Simulation summary

Task: estimate the transition-state theory on optB88-vdW//r2SCAN+rVV10 result for the reaction O-H* + MoO2Cl2 → O-MoO2Cl* + HCl at a full inhibitor layer of dichlorodimethylsilane (bound by SiMe2Cl2 + H* → SiC2H6Cl* + HCl; 2.8 per nm²), less one molecule per cell, on a-SiO2 with a surface OH coverage of 4.1 per nm² (1.45 nm² cell, gas at 10 Pa) (remark: not checked against measurements; one patch of a glass that a learned potential made; the slab has a lower form; with estimated vibrations).
Answer: Arrhenius activation energy referenced to the adsorbed state at 400 °C 0.91 eV, decadic logarithm of the rate coefficient in s⁻¹ for reaction out of the adsorbed state at 400 °C 6.4, log10 of the backward rate constant (s⁻¹) at 400 °C 9.3 and log10 of the reactive sticking coefficient at 400 °C -5.5

Q: What does transition-state theory on optB88-vdW//r2SCAN+rVV10 give for the reaction [C5H7O2]* + RuCpEt(CO)2 → [C5H7O2]Ru(C5H5)Et(CO)* + CO (RuCpEt(CO)2 = dicarbonyl(cyclopentadienyl)(ethyl)ruthenium) at a full inhibitor layer of acetylacetone (enol) (bound by Hacac + NH2* → C5H7O2* + NH3; 3.4 per nm²) on NH2/NH-terminated amorphous Si3N4 (4.3 NH2/nm², 4.3 NH/nm²) (1.16 nm² cell, gas at 10 Pa) (remark: not checked against measurements; an unconfirmed saddle; its edge-sharing tetrahedra may be unusually reactive; one patch of a glass that a learned potential made; the slab has a lower form; with estimated vibrations)?
A: The Arrhenius activation energy referenced to the adsorbed state at 250 °C is 2.11 eV, the decadic logarithm of the rate coefficient in s⁻¹ for reaction out of the adsorbed state at 250 °C is -8.9, the log10 of the backward rate constant (s⁻¹) at 250 °C is 10.0 and the log10 of the reactive sticking coefficient at 250 °C is -20.0.

Task: estimate the transition-state theory on r2SCAN+rVV10 result for the reaction O-H* + WCl5 → O-WCl4* + HCl at a full inhibitor layer of acetic acid (bound by AcOH + OH* → C2H3O2* + H2O; 5.4 per nm²), less one molecule per cell, on a-Al2O3 with a surface OH coverage of 7.2 per nm² (1.11 nm² cell, gas at 10 Pa) (remark: not checked against measurements; from a constrained structure, not a true saddle; one patch of a glass that a learned potential made; the reference layer relaxed to a lower form; the slab has a lower form; with estimated vibrations).
Answer: Arrhenius activation energy referenced to the adsorbed state at 400 °C 3.09 eV, log10 of the forward prefactor in s⁻¹ at 400 °C, with the adsorbed state as the initial state 13.8, decadic logarithm of the rate coefficient in s⁻¹ for reaction out of the adsorbed state at 400 °C -9.3 and log10 of the reactive sticking coefficient at 400 °C -16.5

Task: estimate the transition-state theory on optB88-vdW//r2SCAN+rVV10 result for the reaction RuO4 → RuO3* + O* at a full inhibitor layer of HCOOH (bound by HCOOH → CHO2* + ½ H2; 5.6 per nm²), less one molecule per cell, on bare TiN(100) slab (1.78 nm² cell, gas at 10 Pa) (remark: not checked against measurements; with estimated vibrations).
Answer: Arrhenius activation energy referenced to the adsorbed state at 250 °C 0.54 eV, decadic logarithm of the rate coefficient in s⁻¹ for reaction out of the adsorbed state at 250 °C 8.0, log10 of the backward rate constant (s⁻¹) at 250 °C 11.5 and log10 of forward reaction events per site per second at 250 °C, disregarding the reverse reaction 4.3

Q: What does transition-state theory on ωB97M-V//r2SCAN+rVV10 give for the reaction [C4H10O3P]H* + HfI4 → [C4H10O3P]HfI3* + HI at a full inhibitor layer of butylphosphonic acid (bound by BuPO3H2 + OH* → PC4H10O3* + H2O; 3.3 per nm²) on a-HfO2 with a surface OH coverage of 6.7 per nm² (1.19 nm² cell, gas at 10 Pa) (remark: not checked against measurements; from a constrained structure, not a true saddle; one patch of a glass that a learned potential made; the top may be a constrained point on the way into the layer; with estimated vibrations)?
A: The Arrhenius activation energy referenced to the adsorbed state at 250 °C is 0.17 eV, the decadic logarithm of the rate coefficient in s⁻¹ for reaction out of the adsorbed state at 250 °C is 10.4, the log10 of the backward rate constant (s⁻¹) at 250 °C is 4.0 and the log10 of the reactive sticking coefficient at 250 °C is -1.4.

Task: estimate the transition-state theory on r2SCAN+rVV10 result for the reaction C4H10N* + H2O → BuNH2 + OH* at a full inhibitor layer of butylamine (bound by BuNH2 → C4H10N* + ½ H2; 2.5 per nm²) on bare (0001) face of ruthenium (1.57 nm² cell, gas at 10 Pa) (remark: this method missed its lab check on layers' densities and losses; a higher saddle may lie on the way).
Answer: Arrhenius activation energy referenced to the adsorbed state at 250 °C 0.71 eV, log10 of the forward prefactor in s⁻¹ at 250 °C, with the adsorbed state as the initial state 11.3, decadic logarithm of the rate coefficient in s⁻¹ for reaction out of the adsorbed state at 250 °C 4.4, log10 of the backward rate constant (s⁻¹) at 250 °C 2.1 and log10 of the reactive sticking coefficient at 250 °C -5.1

Task: estimate the transition-state theory on HSE06-D3(BJ)//r2SCAN+rVV10 result for the reaction OH* + EtOH → OEt* + H2O (EtOH = ethanol) on a-Ta2O5 with a surface OH coverage of 4.7 per nm² (1.27 nm² cell, gas at 10 Pa) (remark: r2SCAN+rVV10 missed its lab check on sticking probabilities; one patch of a glass that a learned potential made; the slab has a lower form).
Answer: Arrhenius activation energy referenced to the adsorbed state at 250 °C 0.63 eV, decadic logarithm of the rate coefficient in s⁻¹ for reaction out of the adsorbed state at 250 °C 6.4, log10 of the backward rate constant (s⁻¹) at 250 °C 8.5 and log10 of the reactive sticking coefficient at 250 °C -0.8

Task: estimate the transition-state theory on r2SCAN+rVV10 result for the reaction Ru(EtCp)2 → C14H17Ru* + H* (by C-H scission; Ru(EtCp)2 = bis(ethylcyclopentadienyl)ruthenium) at a full inhibitor layer of butylphosphonic acid (bound by BuPO3H2 → PC4H10O3* + ½ H2; 5.4 per nm²) on bare (110) face of tungsten (1.48 nm² cell, gas at 10 Pa) (remark: not checked against measurements; a structure isn't fully relaxed; from a constrained structure, not a true saddle; the inhibitors move aside, over an unknown barrier; with estimated vibrations).
Answer: Arrhenius activation energy referenced to the adsorbed state at 250 °C 5.81 eV, log10 of the forward prefactor in s⁻¹ at 250 °C, with the adsorbed state as the initial state 12.6, decadic logarithm of the rate coefficient in s⁻¹ for reaction out of the adsorbed state at 250 °C -43.4 and log10 of the reactive sticking coefficient at 250 °C -57.0